First-principles data

r2SCAN meta-GGA run on tetragonal tungsten silicide [I4/mmm], (001) face finished: work function = 4.60 eV; vs experiment: WSi2 (I4/mmm): work function 4.62 eV
r2SCAN meta-GGA run on TiHg [P4/mmm], (211) face finished: work function = 3.97 eV
r2SCAN meta-GGA run on D03 Fe3Ga, (331) face finished: work function = 4.32 eV
r2SCAN meta-GGA run on La12Ni6Te [Im-3], (211) surface, no spin finished: work function = 2.67 eV
r2SCAN meta-GGA run on CoInGe [Pnma], (100) face finished: work function = 4.51 eV
r2SCAN meta-GGA run on HfMoSi [Pnma], (110) face finished: work function = 3.94 eV
r2SCAN meta-GGA run on Sr2IrN2 [I4/mmm], (211) face finished: work function = 2.00 eV
r2SCAN meta-GGA run on ZrIrSi [Pnma], (101) face finished: work function = 3.67 eV